DFT results

r²SCAN gives the vacancy-silicon pair (V_Hf–Si_Hf) in monoclinic HfO2 in P2_1/c (remark: Si_Hf–v_Hf can rearrange into a lower defect) a metastable transition level above valence band (-1/-2) of 0.83 eV and a metastable transition level above valence band (-2/-3) of 0.56 eV.